Calculated properties

crystal	symmetry	system	method	remark	ΔE_sub [eV]
ordered In0.6Al0.4P0.2As0.8	Cm	Ga(Al) (site 2 of 2), substituted fraction x = 1/6	LDA	doubtful: it includes the strain energy of another functional's geometry	0.4